Crystal; Symmetry; System; Theory; Remark; Substitution energy [eV]
Hf3ZrN4; P4/mmm; C substituting for N (next to 2 Hf and 4 Zr), 1 in 16; SevenNet-0 (machine-learned potential); -; 1.16
1T-HfS2; P-3m1; Lu substituting for Hf, under +3% of biaxial strain in the (0001) plane, 1 in 9; DFT-LDA; doubtful: it includes the strain energy of another functional's geometry; 0.05
TaWC; P3m1, #156; O atom occupying a C lattice site (OC), sublattice concentration 1/9; r²SCAN; -; 0.01
Mg2SnZn3S3Se3; P31m, #157; As atom occupying a Se lattice site (AsSe), sublattice concentration 1/9; r²SCAN; doubtful: it includes the strain energy of another functional's geometry; 1.33
NbH; I4/mmm, #139; Sb atom occupying a Nb lattice site (SbNb), sublattice concentration 1/16; GGA-PBEsol; -; 0.95
hcp Ru; -; Co at a substitutional site (CoRu), sublattice concentration 1/36; GGA-PBE; -; 0.36
tetragonal Pt2Si; -; Bi atom occupying a Si lattice site (BiSi), sublattice concentration 1/8; GGA-PBEsol; doubtful; 3.50
alpha-ThSi2-type LaSi2; I41/amd, #141; Sr atom occupying a La lattice site (SrLa), sublattice concentration 1/10; GGA-PBEsol; -; 0.91
SnMoSe4; P-6m2, #187; I atom occupying a Se lattice site (ISe) (next to 3 Mo), sublattice concentration 1/16; PET-OMat-S (machine-learned potential); doubtful: it includes the strain energy of another functional's geometry; 0.81
ordered InP0.5Sb0.5; R3m, #160; Se atom occupying a Sb lattice site (SeSb), sublattice concentration 1/7; DFT-LDA; doubtful: it includes the strain energy of another functional's geometry; -0.57
VFe2Al; Fm-3m, #225; Mn atom occupying a Fe lattice site (Mn_Fe), sublattice concentration 1/16; PW91; doubtful: it includes the strain energy of another functional's geometry; 0.37
rhombohedral BaTiO3; R3m; V substituting for Ti, under -3% of biaxial strain in the (0001) plane, 1 in 7; GGA-PBEsol; -; 2.24